Calculated properties

formula	space group	system	method	V/N [Å³/atom]
Hg2ZnTe3	#5	biaxially strained by -2% in the (100) plane	PBE	31.1
Hg6S2Se3Te	P3m1	+2% biaxial strain in the (0001) plane	r2SCAN	30.0
CdSiN2	#156	-	PBE+D3(BJ)	12.1
WTiSi2	Pmc21	-	SevenNet-0 (machine-learned potential)	14.5
Rb2HgF4	#139	external pressure of 2 GPa	PBE	20.8
YAlSi2O7	#5	-	PBEsol	10.9
Al4P2BiSb	Pmm2	-2.4% uniaxial strain along [010]	MACE-MPA-0 (machine-learned potential)	25.2
Li2NbBiO6	#146	biaxially strained by +2.4% in the (0001) plane	PBEsol	12.4
ZrPbSi2O8	#47	external pressure of 10 GPa	PET-MAD-S 1.6 (machine-learned potential)	10.4
Ag2LiCl2Br	P3m1	-1.5% biaxial strain in the (0001) plane	PET-MAD-S 1.6+D3(BJ) (machine-learned potential)	20.2
InGaN2	#8	ε_[100] = +1.5%, uniaxial	GFN1-xTB (tight binding)	15.0
Cu3NbO4	P-43m	-	PBEsol	16.6